Simulation summary

Q: What does r2SCAN give for scandium titanium nitride (Sc7Ti4N12) (space group No. 12)?
A: The net magnetization is 0.0 Bohr magnetons per atom.

Task: estimate the r2SCAN result for the (010) surface of Al5RhTe3O18 (space group Cmm2).
Answer: ionization energy 7.2 eV

Task: estimate the r2SCAN+rVV10 result for ordered W0.875Mo0.125Te2 (space group No. 6).
Answer: κ-weighted median phonon MFP (r2SCAN, BTE, 300 K) 76.0 nm and fractional four-phonon contribution to the inverse lifetime of heat-carrying phonons at 300 K from Boltzmann transport theory at the r2SCAN level 2.0 %

Task: estimate the derived from HSE06, and from the Bethe-Salpeter equation (on r2SCAN's bands, from G0W0's gap), with any spin-orbit correction result for GaBCH3F3 (space group P-3m1) (gap: G0W0).
Answer: E_opt (lowest bright exciton, with any SOC correction) 6.95 eV

Task: estimate the r2SCAN, Reuss's bound at 300 K result for sillimanite (Al2SiO5) (space group No. 62).
Answer: r2SCAN Reuss-averaged bulk modulus at 300 K 164.1 GPa
In the lab, it shows a bulk modulus of 171 GPa (sillimanite, isothermal, K' refined as 4(3)).

Task: estimate the r2SCAN result for SrCaGa4 (space group P6/mmm).
Answer: enthalpy of formation -0.6 eV/atom

Task: estimate the PBEsol result for Sn2GeTa4O13 (space group P1).
Answer: incompressibility 107 GPa

Q: What does r2SCAN give for ordered AuGa0.5Al0.5O2 (space group No. 164)?
A: The enthalpy of formation is -1.7 eV/atom.

Q: What does r2SCAN give for hafnium chromium carbide (Hf2CrC3) (space group No. 194)?
A: The enthalpy of formation is -0.6 eV/atom.

Task: estimate the r2SCAN+U result for barium nickel oxide (Ba3NiO4) (space group No. 148).
Answer: net magnetization 0.0 Bohr magnetons per atom

Task: estimate the a model fitted to full electron-phonon transport (PBEsol, on bands fitted to HSE06's) result for ZnGeN2 (space group No. 122) (carriers: electrons).
Answer: optimized power factor S²σ for electron doping (directional mean, model calibrated on full matrix elements) 13 μW/(cm K²)

Q: What does r2SCAN give for the (301) surface of CaBe2Zn9 (space group I41/amd)?
A: The surface formation energy is 1.3 J/m2.

Task: estimate the r2SCAN result for barium zinc nitride (Ba2ZnN2) (space group No. 139).
Answer: incompressibility 58 GPa

Q: What does r2SCAN give for hafnium indium boride (Hf2InB2) (space group No. 187)?
A: The net magnetization is 0.0 Bohr magnetons per atom.

Q: What does r2SCAN give for Zn2SiS2(11-20) surface (space group No. 160)?
A: The surface formation energy is 0.8 J/m2.

Q: What does r2SCAN+rVV10 give for CuAsTe(111) surface (space group No. 15)?
A: The surface formation energy is 0.5 J/m2.